Computed values

formula  space group  case  functional  remark  result
TiTa3V8  P3m1  neutral V-on-Ta antisite (next to 3 Ta, 1 Ti and 12 V), 36-atom cell  r2SCAN+rVV10  -  density of states within about 0.4 eV of the Fermi level 1.221 states/eV per atom
Bi1 Li1 Sn3 Te5  R3m  -  PBEsol  -  formation energy -0.38 eV per atom
Cu3 Ge1(111) surface  Pm3̄m  14.8 Å thick  HSE06  -  computed band gap 0.00 eV
Ge1 Ir1(110) surface  Pnma  9.0 Å thick  PBEsol  -  work function 4.73 eV
Cd3 Hg2 Se6 Zn1  Pm  aluminum-on-mercury substitution (site 2 of 2), 1 out of 4  HSE06  -  computed widest gap near the Fermi level 0.902 eV; computed gap between filled and empty levels 0.000 eV
As1 O7 Sr3 V2  Cm  mid pair  vdW-DF-cx  doubtful: it includes the strain energy of another functional's geometry  interaction energy of the pair (negative for attraction) -0.147 eV
Y2MnAsO8  I-4m2  (100) surface, 3.5 Å film  HISS  -  computed band gap 3.99 eV
Ga1 Sc2 Zn1  Fm3̄m  -  HISS  -  density of states within about 0.2 eV of the Fermi level 0.451 states/eV per atom; mean Fermi velocity 4.953 10⁵ m/s
Br1 O1 Ti1  Pmmn  chlorine-on-bromine substitution, 1 out of 8  r2SCAN+D3(BJ)  doubtful: the average over energy may be far from the value at the Fermi level itself, and can even change the other way  density of states within about 0.4 eV of the Fermi level 0.470 states/eV per atom
In1 S3 Si1  C2/m  sheet, 2-layer slab  mTASK  -  ionization energy 6.46 eV
Ni5 Pt1 Se8  I4̄m2  neutral vacant nickel site (6-fold site), supercell of 28 atoms  SG4  -  density of states within about 0.4 eV of the Fermi level 0.628 states/eV per atom
As1 Co1 Ni1  P6̄2m  -  SG4  -  density of states within about 0.2 eV of the Fermi level 0.772 states/eV per atom
Ag2 Fe2 O5 S2 Sr3  I4/mmm  neutral vacant iron site, 28-atom supercell, elemental reference states  PBEsol  not the ground state  formation energy 2.17 eV
Mg3 Pd2 Pt1 Zn3  P6̄2m  neutral zinc-on-palladium antisite, 27-atom supercell, elemental reference states  PBEsol  -  formation energy 1.15 eV
Br1 I2 P1 Zn3  Pm  silver-on-zinc substitution (site 3 of 3), 1 out of 12  PBEsol  -  computed widest gap near the Fermi level 1.099 eV; computed gap between filled and empty levels 0.000 eV
Ce1 In2 La2  Immm  -  PBEsol  -  spin polarisation near the Fermi level 45.98 %; largest spin moment on one atom 0.737 μB
PbSi4O9  P-6c2  -  HSE06  -  computed band gap 4.79 eV
As3 P1 Pd2 Sr1  Imm2  -  MACE-MPA-0 (machine-learned potential)  -  formation energy -0.48 eV per atom
Ag1 Rh3 Sb4 Sr2  P4̄m2  neutral vacant strontium site, 30-atom supercell, elemental reference states  PET-MAD-S 1.6 (machine-learned potential)  -  formation energy 3.54 eV
Pt6Ni5Al  C2/m  (100) surface, 6.5 Å film  PBEsol  -  mean distance to the nearest neighbour 2.556 Å; distance between the film's outermost nuclei 4.285 Å; shortest distance between two atoms 2.546 Å
Ag14 In1 Sn1  P4/mmm  neutral argon interstitial, 32-atom supercell, elemental reference states  r²SCAN  -  formation energy 6.32 eV
HfTi3C2N2  P4mm  Mn substituting for Ti (site 1 of 3), 1 in 12  r²SCAN  -  density of states within about 0.4 eV of the Fermi level 0.279 states/eV per atom; spin polarisation near the Fermi level 7.52 %; net spin moment of the cell 4.196 μB; largest spin moment on one atom 3.981 μB
Cu8 P1(100) surface  I4/mmm  7.6 Å thick  vdW-DF2  doubtful: it includes the strain energy of another functional's geometry  surface energy 1.00 J/m²
N6 Nb2 Ti1 V3  P1  neutral vanadium-on-niobium antisite (site 1 of 2), supercell of 36 atoms  PBEsol  -  density of states within about 0.4 eV of the Fermi level 0.592 states/eV per atom
Mg6SSe5  C2/m  -  r²SCAN  -  volume 19.9 Å³ per atom
Cs2OsCl5Br  I4mm  (100) surface, 14.6 Å film  PBEsol  -  magnetic moment 0.22 μB per atom
Cu9 Ni1 Pt2  P3̄m1  -  EV93  -  density of states within about 0.4 eV of the Fermi level 0.584 states/eV per atom
WMo2Al  P42/mmc  Re substituting for W, 1 in 8  SevenNet-l3i5 (machine-learned potential)  -  substitution energy -0.07 eV
VW  Fd-3m  -  MGGAC  -  density of states within about 0.2 eV of the Fermi level 0.929 states/eV per atom; mean Fermi velocity 4.912 10⁵ m/s
MoSi2-type Ti₂Pd  -  manganese-on-palladium substitution, 1 out of 9  r²SCAN  -  density of states within about 0.4 eV of the Fermi level 0.723 states/eV per atom
In2 Ni1 Pd1 Sr2  Pmn2₁  -  SevenNet-l3i5 (machine-learned potential)  -  energy of mixing from SrPdIn and SrNiIn in the Pnma structure -4.421 meV/atom
In1 Ta5  C2/m  zirconium-on-tantalum substitution (site 1 of 3), 1 out of 20  HSE06  -  density of states within about 0.4 eV of the Fermi level 0.593 states/eV per atom